We ran harmonic transition-state theory on r2SCAN+rVV10//rev-vdW-DF2 on the W(OH)* → W* + OH* step on silicon-terminated tetragonal WSi₂(112) (remark: the same calculation in rev-vdW-DF2 missed its lab check on barriers) and found that its log10(k_f/s⁻¹) at 200 °C is -9.0, its log10(k_f/s⁻¹) at 300 °C is -5.3, its log10(k_f/s⁻¹) at 400 °C is -2.6 and its 300 °C reverse rate constant per site at unit coverages, log10(k/s⁻¹) is 0.9.
When N₂H₄/H/Si₀.₅Ge₀.₅(100)-(2×1) with 1 ML H, i.e. one H per surface dimer atom (non-dissociative adsorption, θ = 0.82 nm⁻²) is calculated with ωB97M-V//r2SCAN+rVV10 (remark: not checked against measurements; one random arrangement of the alloy), the adsorption energy (negative if bound) is -0.36 eV.
We ran CCSD(T)//ωB97X-D3(BJ) on the gas-phase dissociative ionization e⁻ + C5Me5 → C10H14 (SMILES C=C1C(C)=C(C)C(C)=C1C) + H⁺ + 2 e⁻ (parent molecule: pentamethylcyclopentadienyl radical) (remark: not checked against measurements) and found that its 0 K thermochemical threshold energy is 15.67 eV.
When Al/Sc-terminated Al₃Sc(111) with one Sc atom 4.9 Å below the surface replaced by W is calculated with r2SCAN+rVV10 on rescaled rev-vdW-DF2 geometries (remark: the same calculation in rev-vdW-DF2 missed its lab check on pure metals), the E_sub (W replacing Sc, solid W and Sc as references) is 2.06 eV.
When tungsten at the Σ11 [11̄0](113) symmetrical tilt grain boundary in body-centered cubic molybdenum (with 1.01 solute atoms per square nanometre) is calculated with RPBE (remark: the same calculation in r2SCAN missed its lab check; the solute's site lies off the boundary plane), the E_seg at the most stable site (reference: most stable site in bulk Mo, negative = bound) is 0.01 eV.
When HCOO on F-precovered Rh(111) (11.9 F/nm²) (lateral cell area: 1.01 nm²) is calculated with rev-vdW-DF2 (remark: this method missed its lab check on clean surfaces), the energy of formation from H₂O(g), CH₄(g) and H₂(g) is 2.25 eV and the change in adsorption energy relative to the clean surface (positive = weaker binding) is 1.12 eV.
We ran transition-state theory on ωB97M-V//r2SCAN+rVV10 on the reaction N-H* + SiMe3(NHSiMe3) → N-SiMe3* + SiMe3(NH2) (first ligand exchange) on β-phase Si₃N₄(0001) with surface group densities of 6.0 nm⁻² (NH₂) and 6.0 nm⁻² (NH) (lateral cell area of 1.50 nm²) (remark: r2SCAN+rVV10 missed its lab check on barriers) and found that its lg(k/s⁻¹), adsorbed state → TS, at 100 °C is -17.1, its lg(k/s⁻¹), adsorbed state → TS, at 200 °C is -11.1, its lg(k/s⁻¹), adsorbed state → TS, at 300 °C is -7.2 and its lg(k/s⁻¹), adsorbed state → TS, at 400 °C is -4.5.
When Sn_La in hexagonal lanthanum sesquioxide (atoms exchanged with reservoirs of the pure elements) is calculated with hybrid DFT (HSE06) (remark: a hybrid suits this metal reservoir poorly; not checked against measurements), the midgap formation energy is 5.64 eV, the most stable charge state with the Fermi level at midgap is 1 e, the energy of formation for net charge +1 with the electron chemical potential at the VBM is 3.00 eV and the energy of formation for net charge -1 with the electron chemical potential at the VBM is 8.89 eV.
We ran DFT (r2SCAN) on 3C-SiC (F-43m) with N on 6.25% of the C sites (3.0×10²¹ cm⁻³) (periodic array of neutral dopants, at the undoped r2SCAN lattice) (remark: not checked against measurements) and found that its difference in Fermi level depth in the conduction band (with SOC minus without, undoped host, rigid bands, equal electron count) is 0.000 eV.
We ran LAK on r2SCAN geometries on a Zn atom (bonded to 4 O at 1.90 to 2.04 Å) in amorphous In-Ga-Zn oxide (In:Ga:Zn = 1:1:2) (defect-free, quenched sample 2) (remark: such values missed their lab check; a learned potential made the glass; the sign means little, as η is near 1) and found that its ⁶⁷Zn NMR quadrupolar coupling parameter C_Q is -17.9 MHz.
We ran CCSD(T)//ωB97X-D3(BJ) on the gas-phase dissociative ionization e⁻ + iPrCpH → C5H5 (SMILES [C]1=CC=CC1) + iPr⁺ + 2 e⁻ (parent molecule: 1-isopropylcyclopentadiene) and found that its 0 K thermochemical threshold energy is 11.89 eV.
When Sc₃SnB (scandium tin boride) (space group Pm3̄m, no. 221) (at the r2SCAN equilibrium geometry) is calculated with DFT (r2SCAN), the average Fermi velocity is 2.87 ×10⁵ m/s.
We ran r2SCAN-D4//ωB97X-D3(BJ) on the gas-phase dissociation Si(NH3) → Si + NH3 (remark: not checked against measurements) and found that its dissociation energy at 0 K is 1.09 eV.
When a Ga atom (with a share of the trapped electrons; neighbours O at 1.85, 1.91 and 1.99 Å; nearest metal Zn at 2.33 Å; 3.67 Å from the defect) at interstitial H (charge -1; as a hydroxyl; nearest metals Ga at 2.5 Å, Zn at 2.5 Å, Ga at 2.6 Å, In at 3.0 Å and Zn at 3.4 Å) in amorphous indium gallium zinc oxide with an atomic ratio of In:Ga:Zn = 1:3:2 is calculated with DFT (r2SCAN) (remark: a learned potential made the glass; metals trap two of the electrons, and in HSE06 such forms are almost never as stable as charge +1), the change in atomic-sphere s occupancy Δn_s (same atom, with the defect minus without) is 0.16.
We ran DFT (r2SCAN) on an O atom (bonded to 1 In, 1 Ga and 1 Zn; 2.70 Å from the defect) at interstitial H (charge -1; as H on metal; nearest metals Zn at 1.7 Å, In at 1.8 Å, Zn at 2.9 Å, Ga at 3.2 Å and In at 3.4 Å) in amorphous InGaZnO₄ cooled from the melt at 270 K/ps (remark: not checked against measurements; a learned potential made the glass; usually not the lowest form at this charge; includes a lasting rearrangement of the glass; without the cell's charged background, about 0.2 eV higher per unit of positive charge; with the core hole its sign may differ) and found that its initial-state contribution to the O 1s binding energy shift from the average over O atoms in the defect-free film is 0.46 eV and its initial-state O 1s core-level binding energy shift relative to the same atom in the defect-free structure is 0.41 eV.
We ran RPBE + defect scattering theory on Cᵢ in ditantalum silicide (space group I4/mcm, no. 140) (remark: not checked against measurements; spin-orbit coupling would change it) and found that its direction-averaged residual resistivity per atomic percent in the dilute limit is 37.8 μΩ cm per at.%.
When a 5-layer stack of MoS2 in AbA BaB CbC BcB CbC stacking (stacking listed bottom to top, anions in uppercase) is calculated with optB86b-vdW (remark: not checked against measurements), the vertical distance between the adjacent surface atomic planes of layers 1 and 2, counted from the bottom is 3.058 Å, the vertical distance between the adjacent surface atomic planes of layers 2 and 3, counted from the bottom is 3.047 Å, the vertical distance between the adjacent surface atomic planes of layers 3 and 4, counted from the bottom is 3.058 Å and the vertical distance between the adjacent surface atomic planes of layers 4 and 5, counted from the bottom is 3.058 Å.
When adsorbed CH₂C(C)C(C)CH₂ on Ru(101̄5) is calculated with rev-vdW-DF2, the sum of net atomic Bader charges over the adsorbate is -1.35 e, the ΔΦ (after minus before adsorption) at one adsorbate per 1.35 nm² is -0.30 eV and the largest harmonic frequency of the adsorbed species is 3064 cm-1.
We ran HSE06-D3(BJ)//r2SCAN+rVV10 on the reaction Zr* + 4 F* + 2 Zn(C2H5)2(g) → Zr vacancy + ZrF2(C2H5)2(g) + 2 ZnF(C2H5)(g) at a top Zr atom (originally bonded to 6 F) on β-phase ZrF₄(1̄11) (A = 1.80 nm² per surface cell) (remark: r2SCAN+rVV10 missed its lab check on which materials etch) and found that its overall reaction energy, normalised to the number of atoms removed is 4.77 eV.
We ran r2SCAN+rVV10 on a slab model of the monoclinic ZrO₂ (010) surface (P21/c, free-standing, 6 cation layers) (-3% in-plane biaxial strain, unpassivated) (remark: not checked against measurements) and found that its mean bond length in cation plane 1 from each surface, averaged over both sides is 2.064 Å, its mean bond length in cation plane 2 from each surface, averaged over both sides is 2.121 Å and its mean bond length in cation plane 3 from each surface, averaged over both sides is 2.122 Å.
When the gas-phase dissociative ionization e⁻ + Si(NH2)(NMe2) → Si(NH2)⁺ + NMe2 + 2 e⁻ is calculated with PBE0-D3(BJ)//ωB97X-D3(BJ) (remark: not checked against measurements), the 0 K thermochemical threshold energy is 10.55 eV.
When Sb/GaS monolayer with one upper-face S monovacancy (one Sb atom, no substrate) (transition state for permeation through the layer) is calculated with r2SCAN+rVV10, the h above the central plane of the sheet is -2.39 Å, the QTAIM charge of Sb is 0.04 e, the m_Hirshfeld(Sb) is 0.07 μ_B, the total magnetic moment is 1 μ_B, the nearest-neighbor Sb–S distance is 2.42 Å and the nearest-neighbor Sb–Ga distance is 2.51 Å.
When tetrakis(dimethylamido)hafnium adsorbed on a full inhibitor layer of butylphosphonic acid (bound by BuPO3H2 + H* → PC4H10O3* + H2; 5.1 per nm²), less one molecule per cell, on H-passivated Si(100)-2×1 with each dimer atom bonded to one H (slab cell with a surface area of 1.18 nm²) is calculated with r2SCAN+rVV10, the minimum Hf(molecule)–H(inhibitor) distance is 3.15 Å and the z(Hf, precursor) − z(top heavy atom, undisturbed layer) is 2.0 Å.
We ran rev-vdW-DF2 on the reaction CoCp2* → Co(Cp)* + (Cp)* on Al/Co-terminated CoAl(110) (remark: this method missed its lab check; the program warned about an electronic state; the saddle has no imaginary mode on a rigid slab; DFT didn't follow the whole path) and found that its E_a from the adsorbed reactant is 0.89 eV.
We ran DFT (r2SCAN) on a Ga atom (with a share of the trapped electrons; neighbours O at 1.88, 1.91 and 2.11 Å; nearest metal Ga at 2.44 Å; 1.47 Å from the defect) at an O vacancy (charge 0; the missing O was bonded to 3 Ga; nearest metals Ga at 1.5 Å, Ga at 1.8 Å, Ga at 2.1 Å, Ga at 3.2 Å and Ga at 3.5 Å) in indium gallium oxide (amorphous, 1 In per 5 Ga) (remark: a learned potential made the glass) and found that its change in atomic-sphere s occupancy Δn_s (same atom, with the defect minus without) is 0.14.
When the reaction Zr* + 4 F* + 4 C2H6(g) → Zr vacancy + Zr(C2H5)4(g) + 4 HF(g) at a top Zr atom (originally bonded to 6 F) on β-ZrF4(100) (1.54 nm² cell) is calculated with r2SCAN+rVV10 (remark: this method missed its lab check on which materials etch), the overall reaction energy, normalised to the number of atoms removed is 13.74 eV.
We ran DFT-LDA on polar orthorhombic (Pca21) ZrO₂ with Lu on 12.5% of the cation sites and compensating vacancies on 3.12% of the O sites (stress-free, one Zr₂₈Lu₄O₆₂ SQS, monodomain, 1 = long axis, 3 = polarization direction with fluorite as the nonpolar reference) (remark: not checked against measurements; the polar phase is strongly distorted; the atoms moved further after the cell was relaxed, which leaves some stress) and found that its piezoelectric constant e31 is 3.84 C/m2, its piezoelectric constant e32 is -1.28 C/m2, its piezoelectric constant e15 is 0.19 C/m2 and its piezoelectric constant e24 is 1.25 C/m2.
We ran RPBE on rescaled rev-vdW-DF2 geometries on As in place of one Al atom 1.1 Å below the Al-terminated Al3Ti(110) surface (remark: the same calculation in rev-vdW-DF2 missed its lab check on pure metals) and found that its formation energy of substitutional As at the Al site relative to AsH₃(g) − 3/2 H₂(g) and Al(s) is -0.74 eV and its E_segr from a like site at 4.0 Å depth to this site (negative if exothermic) is -0.12 eV.
When CaCu5-type SrCu₅ (at the r2SCAN equilibrium geometry) is calculated with r2SCAN with spin–orbit coupling + Boltzmann transport with a constant relaxation time (remark: the same calculation in r2SCAN missed its lab check on Hall coefficients for a constant mean free path; a component's sign depends on the scattering that is assumed), the low-field ordinary Hall constant at 295 K for a field applied along the a direction (positive if hole-like) is 0.192 ×10⁻¹⁰ m³/C, the ordinary Hall coefficient R_0 in the low-field limit (T = 295 K, H ∥ c, negative for electrons) is -2.97 ×10⁻¹⁰ m³/C and the direction-averaged ordinary low-field Hall coefficient R_H at 295 K (negative for electrons) is -0.862 ×10⁻¹⁰ m³/C.
We ran PBEsol on r2SCAN geometries on an Co-atom interstitial in amorphous SiCN:H film material with hydrogen concentration of 39 at.% (q = 0, ensemble mean over amorphous models, lowest-energy site in each) (remark: not checked against measurements; the glass is a bond-switching model; this method may prefer other sites) and found that its formation energy in the Co-rich limit (bulk Co reference) is 2.33 eV and its incorporation energy relative to an isolated Co atom is -3.49 eV.
We ran DFT (r2SCAN) on an O vacancy in amorphous In-Ga-Zn oxide (In:Ga:Zn = 4:1:1) (mean over O sites bonded to 4 In) (remark: a learned potential made the glass; not checked against measurements) and found that its site energy relative to the O-site mean in charge state +2 is 0.12 eV.
We ran RPBE//r2SCAN+rVV10 on the reaction SiH4(g) → SiH3* + H* (dissociative adsorption; SiH3 goes to the P atom and H to the Ga atom) at two bonded surface atoms (bare Ga and bare P) on clean GaP(110) (1.25 nm² cell) (remark: not checked against measurements) and found that its adsorption energy prior to reaction (negative values indicate binding) is 0.12 eV and its E_rxn of the product vs. separated reactants is -0.20 eV.